Simulation summary

crystal & symmetry & theory & result & measured \\
\hline
RbK2GeSe3 & C2/m & r²SCAN+rVV10 shifted to the HSE06 gap & refractive index at 589 nm at 50° to the c axis 2.19; index of refraction for b-polarized light (589 nm) 2.21; n(589 nm) at 25° from the a axis 2.25 & - \\
NaAl2WO6 & C2/c & r²SCAN+U shifted to the HSE06 gap & index of refraction for b-polarized light (589 nm) 1.89; n(589 nm) at 19° from the a axis 1.90; refractive index at 589 nm at 29° to the c axis 2.10 & - \\
Ba2Al2O5 & Imma & r²SCAN shifted to the HSE06 gap & refractive index at 589 nm for light polarized along a 1.90; index of refraction for b-polarized light (589 nm) 1.93; refractive index along the c axis at 589 nm 1.91 & - \\
RuO(SO4) & C2/c & r²SCAN shifted to the HSE06 gap & index of refraction for b-polarized light (589 nm) 2.05; index of refraction for 589 nm light polarized perpendicular to the bc-plane 2.12; refractive index along the c axis at 589 nm 6.70 & - \\
epsilon-FeO(OH) & - & r²SCAN+U shifted to the HSE06 gap & refractive index at 589 nm for light polarized along a 2.23; index of refraction for b-polarized light (589 nm) 2.20; refractive index along the c axis at 589 nm 2.30 & FeO(OH) (goethite, Pnma): refractive index = 2.393 (natural mineral), refractive index = 2.4 (at 589 nm) \\
Rb2Sc2NpS6 & C2/m & r²SCAN+rVV10 shifted to the HSE06 gap & index of refraction at 589 nm for light polarized perpendicular to the ab-plane 2.10; n(589 nm) at 4° from the a axis 2.33; refractive index n for 589 nm light polarised nearly perpendicular to (010) 2.33 & - \\
AgZnGaS3 & Cm & r²SCAN shifted to the HSE06 gap & n(589 nm) at 46° from the a axis 2.55; index of refraction for b-polarized light (589 nm) 2.57; refractive index at 589 nm at 20° to the c axis 2.58 & - \\
Cs2TiS3 & Cmcm & r²SCAN+rVV10 shifted to the HSE06 gap & refractive index at 589 nm for light polarized along a 2.25; index of refraction for b-polarized light (589 nm) 2.34; refractive index along the c axis at 589 nm 3.04 & - \\
Zn2SiO5 & Imm2 & r²SCAN shifted to the HSE06 gap & refractive index at 589 nm for light polarized along a 1.68; index of refraction for b-polarized light (589 nm) 1.60; refractive index along the c axis at 589 nm 1.62 & - \\
AgPbF6 & P-1 & r²SCAN shifted to the HSE06 gap & refractive index for 589 nm light polarised at an angle of 53° to the b-axis 1.70; n(589 nm) at 24° from the a axis 1.80; index of refraction at 589 nm almost perpendicular to the ab-plane 1.86 & - \\
KNiAl2(PO4)3·2H2O & C2/c & r²SCAN+U shifted to the HSE06 gap & refractive index along the c axis at 589 nm 1.56; index of refraction for 589 nm light polarized perpendicular to the bc-plane 1.57; index of refraction for b-polarized light (589 nm) 1.60 & - \\
SnReO4Cl & Pmn21 & r²SCAN+rVV10 shifted to the HSE06 gap & refractive index at 589 nm for light polarized along a 2.34; index of refraction for b-polarized light (589 nm) 2.33; refractive index along the c axis at 589 nm 2.22 & - \\